Simulation summary

TiCoNi<sub>2</sub> (space group #194), double counting: fixed, kelvin: 600; PBEsol+DMFT at 600 K with a fixed double counting, paramagnetic; gap in the paramagnetic DMFT spectral function: 0.0 eV; DMFT mass enhancement 1/Z: 1.5; DMFT Sommerfeld coefficient C<sub>el</sub>/T per formula unit: 14.1 mJ/(mol K²); largest dynamically screened local magnetic moment along a single axis in the paramagnetic phase (DMFT): 0.4 Bohr magnetons; largest instantaneous local magnetic moment along one axis from DMFT: 1.62 Bohr magnetons
LaBiIrO<sub>6</sub> (space group #2); r²SCAN; max. atomic moment: 0.79 Bohr magnetons; saturation magnetization: 0.00 T; energy of the lowest non-ferromagnetic order relative to the ferromagnetic state: -182.8 meV per magnetic atom
LuF<sub>3</sub> (space group #176); HSE06; calculated E<sub>g</sub>: 10.4 eV
Tl<sub>3</sub>NbS<sub>4</sub> (space group #215); HSEsol; calculated E<sub>g</sub>: 3.9 eV; vs measured: Tl3NbS4 (I-43m): band gap = 2.58 eV
NaVO2 (space group C2/m); r²SCAN; average volume per atom: 10 Å3/atom
NaGaH<sub>4</sub> (space group #152); r²SCAN; formation energy: -0.2 eV per atom
Na<sub>4</sub>TiS<sub>4</sub> (space group #121); r²SCANh; formation energy: -1.4 eV per atom
AcRhTe (space group #198); r²SCAN+rVV10; K<sub>0</sub>: 80 GPa
Os<sub>9</sub>Zn<sub>2</sub>B<sub>8</sub> (space group #160); PBE; formation energy: -0.2 eV per atom
NiB2O4 (space group C2/c); HSE06; calculated E<sub>g</sub>: 5.4 eV
Ba<sub>3</sub>In<sub>3</sub>Ge<sub>20</sub> (space group #131); r²SCAN; formation energy: -0.2 eV per atom
Fe3CoN (space group Pm-3m); r²SCAN; formation energy: 0.0 eV per atom
Lu<sub>2</sub>Co<sub>9</sub>Ge<sub>8</sub> (space group #191); r²SCAN; volumetric mass density: 9.62 g cm⁻³; energy relative to competing phases: 30 meV atom⁻¹; E<sub>coh</sub>: 4.60 eV per atom; DOS at E<sub>F</sub>: 0.28 per eV per atom
BaBe2N2 (space group I4/mcm); r²SCAN+rVV10; average volume per atom: 13 Å3/atom
YNiBC (space group P4/nmm); PBE; volumetric mass density: 5.82 g cm⁻³; energy relative to competing phases: -25 meV atom⁻¹; E<sub>coh</sub>: 6.29 eV per atom; DOS at E<sub>F</sub>: 0.19 per eV per atom
In2TeSe2 (space group I41md); r²SCAN+rVV10; net magnetic moment μ: 0.0 μ_B/atom
Ti<sub>4</sub>VSi<sub>3</sub> (space group #140); PBEsol, Reuss's bound at 300 K; bulk modulus in the Reuss approximation at 300 K calculated with the PBEsol functional: 158 GPa
ScZrNi (space group #69); r²SCAN; volumetric mass density: 5.86 g cm⁻³; energy relative to competing phases: 91 meV atom⁻¹; E<sub>coh</sub>: 5.06 eV per atom; DOS at E<sub>F</sub>: 1.06 per eV per atom
double perovskite Sr<sub>2</sub>CuIrO<sub>6</sub>; PBEsol; average volume per atom: 12 Å3/atom
HoSeF (space group P4/nmm), compare: structure; PBEsol against the same structure; PBEsol total energy minus that of the lower structure in the attempt's report: -14 meV atom⁻¹
ReNCl5 (space group P-1); r²SCAN+rVV10; average volume per atom: 23 Å3/atom
Zr<sub>3</sub>Si<sub>2</sub> (space group #127); PBE; formation energy: -0.9 eV per atom; vs measured: formation enthalpy = -92 kcal/mol (tetragonal)
CaAlZrF<sub>9</sub> (space group #1); HSE06; calculated E<sub>g</sub>: 8.5 eV
CrMnRuAl (space group #216); r²SCAN; max. atomic moment: 3.49 Bohr magnetons; saturation magnetization: 0.01 T; abs(P(E<sub>F</sub>)): 82 %; energy of the lowest non-ferromagnetic order relative to the ferromagnetic state: -459 meV per magnetic atom